Simulation summary

orthorhombic boron in Cmce / DFT-PBE / K0: 271 GPa [lab value: B (phase not stated): bulk modulus 178 GPa]
monoclinic Rb2V2O3S2 in C2/m / r2SCAN+rVV10 / K0: 55 GPa